Simulation summary

Q: What does r2SCAN with HSE06 band edges give for a magnesium/InGaAs2(001) Schottky junction (remark: this method failed a lab check: a barrier's change between two contacts on one III–V crystal; this method failed a lab check: a barrier's change between two nitrides or other such compounds on Si or Ge)?
A: The n-type Schottky barrier height is 0.00 eV and the p-type Schottky barrier height is 0.52 eV.

Q: What does r2SCAN with HSE06 band edges give for a magnesium monovacancy in Ag2MgS4Si (I-4) (optimal growth conditions for forming the defect) (remark: further charges may be stable)?
A: The formation energy (charge +3, Fermi level at VBM) is 2.07 eV and the formation energy (charge +2, Fermi level at VBM) is 1.49 eV.